formula & space group & system & method & result & observed \\
\hline
AlCr₃C₂ & P6̄m2 & - & DFT-r2SCAN & formation energy 0.0 eV/atom & - \\
LaPtAg & Cmcm & - & DFT-PBEsol & V/N 23 Å^3/atom & - \\
GaCu₃Pt₄ & Pmmm & - & r²SCAN, with independent particles & film extinction coefficient at 365 nm 2.87; index of refraction of the film at 365 nm 1.87 & - \\
CuNi3O6 & P-1 & double counting: following, bands: r2scan, kelvin: 600, wavelength: 5000 & r²SCAN+DMFT at 600 K with no U on the anions & PM-phase bandgap Eg in the DMFT calculation of optical spectra 0.0 eV; R(5000 nm) from DMFT 58 %; α_DMFT(λ = 5000 nm) 8.5 per μm; ratio of DMFT to DFT optical spectral weight up to 0.5 eV 39 %; solar-weighted absorptance of a smooth, flat surface from dynamical mean-field theory 61.7 %; visible light transmittance of a 10 nm metal film (DMFT) 37 % & - \\
ordered HgSe₀.₇₅S₀.₂₅ & P4̄m2 & - & DFT-r2SCAN & formation energy -0.2 eV/atom & - \\
spinel cadmium aluminate & - & - & DFT-r2SCAN & κL along a at 300 K (BTE, r2SCAN) 11.28 W/(m·K); BTE-calculated b-direction phonon thermal conductivity κph at 300 K in r2SCAN 11.28 W/(m·K); r2SCAN BTE lattice thermal conductivity along c at 300 K 11.28 W/(m·K); Λ at κ_cum/κL = 0.5 (r2SCAN phonon BTE, 300 K) 56.5 nm; isotopically pure average lattice thermal conductivity at 300 K (r2SCAN, BTE) 11.44 W/(m·K); four-phonon (4ph) share of scattering among the phonons responsible for heat transport at 300 K from the Peierls–Boltzmann equation in r2SCAN 3.0 % & - \\
CaAl4O7 & C2/c & - & DFT-r2SCAN & direction-averaged CLTE at 300 K (full QHA with r2SCAN) 2.5 ppm/K; percentage of the positive CTE contribution offset by negative-Grüneisen modes at 300 K (r2SCAN) 32 % & linear thermal expansion coefficient 5 10⁻⁶/K (273 to 1123 K) \\
SrTiB₂O₆ & R3̄ & - & DFT-r2SCAN & phonon thermal conductivity κph in the direction where it is highest, from the Boltzmann equation with r2SCAN at 300 K 6.58 W/(m·K) & - \\